crystal; space group; method; density of states within about 0.4 eV of the Fermi energy [states/eV per atom]; near-EF spin polarization [%]; maximum local spin moment [μ_B]; configurational energy (P312 ordering taken as zero) [meV per atom]
RbMoTeO6; P-31m; PBEsol; 0.281; 15.13; 0.342; 42.14